Task: estimate the r²SCAN result for Ir₃NiSi₄ (space group P2₁/m, #11).
Answer: density ρ 11.28 g/cm3, E_hull (compound itself excluded from the hull) 12 meV per atom, cohesive energy (E_coh) 6.27 eV per atom and total density of states (TDOS) at E_F 0.28 per eV per atom